Simulation summary

formula  space group  system  method  result
Al3 Ni2 Sc1  P6/mmm  compare: mixture  LDA  volume in LDA 14.20 Å³ per atom; formation energy in LDA -0.656 eV per atom
In3SbSeS2  Pmm2  -  r2SCAN+rVV10  calculated band gap 0.5 eV